First-principles data

When Mo4Re (space group C2/m) (-0.5% biaxial strain in the (001) plane) is calculated with PBEsol, the theoretical band gap E_g is 0.00 eV. We ran PBE on Al3Fe (space group Pm-3m) (-2.4% biaxial strain in the (110) plane) (remark: doubtful) and found that its density of states within about 0.2 eV of the Fermi energy is 0.729 states/eV per atom, its avg. Fermi velocity v_F is 3.632 10⁵ m/s, its strain energy per atom is 12.81 meV atom⁻¹ and its mean biaxial stress (tension positive) is -6.376 GPa.